Calculated properties

## V_O in a-In$_2$O$_3$, realization no. 2 of the 180-atom cell
DD-PBE0 results
remark: a learned potential made the glass; not checked against measurements
(+2/0) charge transition level below the conduction band minimum, between the most stable site of each charge state: -0.33 eV

## Cl occupying the oxygen site in a-InGaZnO$_4$ cooled from the melt at 3 K/ps, average over sites
HSE06 (relaxed in HSE06) results
remark: a learned potential made the glass; not checked against measurements; some of its traps are shallow in r2SCAN, and may ionise in a larger cell
(1+/1-) thermodynamic transition level below the conduction band edge: -0.76 eV

## H_i in a-In-Ga-Zn-O (In:Ga:Zn = 1:2:1), realization no. 6 of the 171-atom cell
HSE06 (relaxed in HSE06) results
remark: a learned potential made the glass; not checked against measurements; the RPA puts such levels lower in energy
(+1/-1) transition level below the conduction band minimum (most stable site for each charge state, hydride only for charge -1): -0.71 eV
(+1/-1) charge transition level below the conduction band minimum, between the most stable site of each charge state: -0.40 eV

## N on O's site in amorphous In-Ga-Zn oxide (In:Ga:Zn = 2:3:1), at an O site originally bonded to Ga at 1.98 Å, In at 2.14 Å, In at 2.20 Å, In at 2.28 Å
DD-PBE0 results
remark: a learned potential made the glass; not checked against measurements, and a related check on crystals missed; one site in one model
(1+/1-) thermodynamic transition level below the conduction band edge: 1.26 eV
(1+/1-) thermodynamic transition level above the valence band edge: 2.22 eV